Calculations on the 193Ir Mössbauer spectrum of Mg₂IrGa [P6₃/mmc, #194] with r²SCAN yield a δ_IS (Ir, rel. to Ir metal) of 0.65 mm/s.

Calculations on CaMgGe₂O₆ [C2/c, #15] with r²SCAN yield an effective mass of electrons at an angle of 12° to the crystallographic c axis of 0.37 m_0, a m_e* (12° from a*) of 0.44 m_0 and a b-axis electron effective mass of 0.45 m_0.

With r²SCAN+rVV10 shifted to the HSE06 gap, we obtain for Rb3TlTe4 [Immm] a RI at 589 nm (along a) of 1.96, a b-axis refractive index at 589 nm of 5.69 and a refractive index for 589 nm light polarised parallel to the c-axis of 2.28.

Calculations on MnPd₂Pt₉ [P4/mmm, #123] with r²SCAN yield a shortest Mn–Pt distance of 2.75 Å, a minimum Pt–Pt interatomic distance of 2.75 Å and a shortest Pd–Pt distance of 2.77 Å.